DFT results

## SnSi2Ge3 (space group No. 115), antimony replacing germanium (SbGe) (site 2 of 4), sublattice concentration 1/12
HSE06 hybrid DFT results
substitution energy: 0.99 eV

## MgLa2ZrO6 (space group No. 14), hafnium replacing zirconium (HfZr), sublattice concentration 1/4
r²SCAN+D3(BJ)-ATM results
substitution energy: -0.31 eV

## RbNa2AcI6 (space group No. 146), barium replacing actinium (BaAc), sublattice concentration 1/4
DFT (PBEsol) results
calculated widest gap near the Fermi level: 3.779 eV
calculated gap between filled and empty levels: 0.000 eV

## (10-10) magnesium silicide surface (space group No. 189), thickness t = 12.2 Å
r2SCAN meta-GGA results
mean distance to the nearest neighbour: 2.684 Å
distance between the film's outermost nuclei: 10.51 Å
shortest distance between two atoms: 2.572 Å

## MnCr3Ga2 (space group Amm2)
TPSS results
calculated band gap: 0.00 eV

## Ta4GaTe4S4 (space group No. 216)
r²SCAN+SOC results
volume: 24.9 Å³/atom

## K2NiF4-type barium orthostannate, titanium replacing tin (TiSn), sublattice concentration 1/5
HSE06 hybrid DFT results
lattice constant a: 4.119 Å
lattice constant c: 13.27 Å
mean distance from the doped site to its 6 nearest neighbours: 1.984 Å
change in volume per atom: -1.528 %

## C14 Laves phase KNa2, neutral interstitial sodium (Na_i), in the potassium-rich limit, using a cell of 36 atoms
AM05 results
remark: doubtful: it includes the strain energy of another functional's geometry
formation energy: 0.55 eV

## (10-10) Fr2ThI6 surface (space group No. 164), thickness t = 14.5 Å
HISS results
calculated smallest direct gap: 4.479 eV

## Zr7P4 (space group No. 2), arsenic replacing phosphorus (AsP) (site 4 of 4), sublattice concentration 1/16
r²SCAN+D3(BJ) results
substitution energy: 0.46 eV

## Sc2SbTe (space group No. 166), neutral tellurium-on-scandium antisite defect (TeSc), pure-element reservoirs, 28-atom supercell
HSE06 hybrid DFT results
remark: doubtful: it includes the strain energy of another functional's geometry
formation energy: 2.91 eV

## Ti3Zn2Ga (space group No. 12), aluminum replacing gallium (AlGa), sublattice concentration 1/6
r2SCAN meta-GGA results
density of states within about 0.4 eV of the Fermi level: 0.842 states/eV per atom